YBiTe (No. 129) by HSE06 -> calculated band-gap energy 0.00 eV
AgMgIrF6 (No. 163) by HSE06 -> calculated band-gap energy 4.05 eV
Y7In3N2 (No. 65) by r²SCAN -> calculated band-gap energy 0.00 eV
BaCoOsO6 (No. 149) by HSE06 -> calculated band-gap energy 1.79 eV
Tl5YF8 (No. 82) by HSE06 -> calculated band-gap energy 3.97 eV
Pr2Mo4O15 (No. 2) by HSE06 (remark: 4f levels left out) -> calculated band-gap energy 4.41 eV
Cs2Mg3AcF12 (No. 166) by r²SCAN -> calculated band-gap energy 0.00 eV
BaCaRu2Si2 (P4mm) by HSE06 -> calculated band-gap energy 0.00 eV
Bi2FeInO6 (R3) by HSE06 -> calculated band-gap energy 3.48 eV
ordered Ba0.5Sr0.5SO3 (No. 15) by HSE06 -> calculated band-gap energy 5.94 eV
PuBr2 (No. 164) by HSE06 -> calculated band-gap energy 0.00 eV
Ba2MgUTe5 (Cmc21) by r²SCAN+rVV10 -> calculated band-gap energy 0.29 eV